First-principles data

* ordered FeCoPd2As1.5P0.5 [Fmm2], strained +1.2% in shear between [010] and [001]: optB88-vdW density of states within about 0.4 eV of the Fermi level 0.835 states/eV per atom
* In6PSb5 [Pmmm]: LDA density of states within about 0.4 eV of the Fermi level 0.547 states/eV per atom